DFT results

[HSE06+D3(BJ)] V_O near the interface of amorphous Al2O3 deposited on monolayer WSe2, a-Al2O3 side, 2.1 Å from interface 2, site with 3 Al nearest neighbors (remark: one site in one model; shallow levels aren't counted; a lower structure may be missing): stable charge with the Fermi level at the VBM of monolayer WSe2 = 2 e, stable charge with the Fermi level at the CBM of monolayer WSe2 = 0.00 e